Computed values

Within transition-state theory on optB88-vdW//r2SCAN+rVV10, butylamine adsorbed on bare W(110) surface (A = 1.13 nm², P = 10 Pa) (remark: not checked against measurements) is found to have a log10 θeq of the intact molecule at 250 °C, neglecting reactions of 0.0. (dimethylamino)trimethylsilane adsorbed on bare Ru(10-10) surface (A = 0.92 nm², P = 10 Pa) was studied in transition-state theory on rev-vdW-DF2//r2SCAN+rVV10 (remark: this method missed its lab check on desorption; its electronic state is in doubt; r2SCAN+rVV10's magnetism here may be an artefact), where its log10 θeq of the intact molecule at 250 °C, neglecting reactions equals -0.2. Within transition-state theory on r2SCAN+rVV10, MoO2Br2 adsorbed on bare Mo(110) (1.12 nm² cell, gas at 10 Pa) (remark: the adsorbed molecule has a nearly broken bond) is found to have a log10 θeq of the intact molecule at 250 °C, neglecting reactions of 0.0. N,N-dimethylaniline adsorbed on amorphous SiO2 with 4.1 OH/nm² (A = 1.45 nm², P = 10 Pa) was studied in transition-state theory on rev-vdW-DF2//r2SCAN+rVV10 (remark: not checked against measurements; one patch of a glass that a learned potential made; the slab has a lower form), where its log10 θeq of the intact molecule at 250 °C, neglecting reactions equals -4.6. Within transition-state theory on r2SCAN+rVV10, phenylphosphonic acid adsorbed on amorphous HfO2 with 6.7 OH/nm² (A = 1.19 nm², P = 10 Pa) (remark: not checked against measurements; one patch of a glass that a learned potential made) is found to have a log10 θeq of the intact molecule at 250 °C, neglecting reactions of 0.0. Bis(cyclopentadienyl)dimethylhafnium adsorbed on a full inhibitor layer of acetic acid (bound by AcOH + NH2* → C2H3O2* + NH3; 4.3 per nm²) on amorphous Si3N4 with 4.3 NH2 and 4.3 NH per nm² (1.16 nm² cell, gas at 10 Pa) was studied in transition-state theory on optB88-vdW//r2SCAN+rVV10 (remark: not checked against measurements; one patch of a glass that a learned potential made; the slab has a lower form; with estimated vibrations), where its log10 θeq of the intact molecule at 250 °C, neglecting reactions equals -4.4. Bis(dimethylamino)dimethylsilane adsorbed on bare Co(0001) surface (A = 0.84 nm², P = 10 Pa) was studied in transition-state theory on r2SCAN+rVV10 (remark: crowded by its periodic images), where its log10 θeq of the intact molecule at 250 °C, neglecting reactions equals -3.1. Within transition-state theory on rev-vdW-DF2//r2SCAN+rVV10, SiCl4 adsorbed on amorphous Al2O3 with 7.2 OH/nm² (A = 1.11 nm², P = 10 Pa) (remark: not checked against measurements; includes a surface proton's move; one patch of a glass that a learned potential made; the slab has a lower form) is found to have a log10 θeq of the intact molecule at 250 °C, neglecting reactions of -7.5. Tricarbonyl(trimethylenemethane)ruthenium adsorbed on a full inhibitor layer of 3-hexyne (bound by hexyne + H* → C6H11*; 3.0 per nm²) on hydroxylated m-ZrO2(-111) with 4.5 × 10¹⁴ bridging OH/cm² (A = 1.33 nm², P = 10 Pa) was studied in transition-state theory on ωB97M-V//r2SCAN+rVV10 (remark: not checked against measurements; with estimated vibrations), where its log10 θeq of the intact molecule at 250 °C, neglecting reactions equals -9.5. Within transition-state theory on rev-vdW-DF2//r2SCAN+rVV10, (2,4-dimethylpentadienyl)(ethylcyclopentadienyl)ruthenium adsorbed on a full inhibitor layer of bis(dimethylamino)dimethylsilane (bound by SiMe2(NMe2)2 → SiC4H12N* + C2H6N*; 1.1 per nm²) on bare TiN(100) slab (A = 1.78 nm², P = 10 Pa) (remark: not checked against measurements; its electronic state is in doubt; with estimated vibrations) is found to have a log10 θeq of the intact molecule at 250 °C, neglecting reactions of -10.0. Tetrakis(dimethylamido)hafnium adsorbed on a full inhibitor layer of acetic acid (bound by AcOH + OH* → C2H3O2* + H2O; 3.9 per nm²), less one molecule per cell, on amorphous Ta2O5 with 4.7 OH/nm² (A = 1.27 nm², P = 10 Pa) was studied in transition-state theory on HSE06-D3(BJ)//r2SCAN+rVV10 (remark: not checked against measurements; one patch of a glass that a learned potential made; the slab has a lower form; with estimated vibrations), where its log10 θeq of the intact molecule at 250 °C, neglecting reactions equals -7.7. (tert-butyl)phosphine adsorbed on Si(100)-(2×1):H with one H per dimer atom (A = 1.18 nm², P = 10 Pa) was studied in transition-state theory on r2SCAN+rVV10 (remark: not checked against measurements), where its log10 θeq of the intact molecule at 250 °C, neglecting reactions equals -9.8. Within transition-state theory on ωB97M-V//r2SCAN+rVV10, butanethiol adsorbed on AlN(0001), with NH2 on three in four of the top Al atoms and NH3 on the rest (1.00 nm² cell, gas at 10 Pa) (remark: not checked against measurements; the polar slab has an unscreened field) is found to have a log10 θeq of the intact molecule at 250 °C, neglecting reactions of -8.2.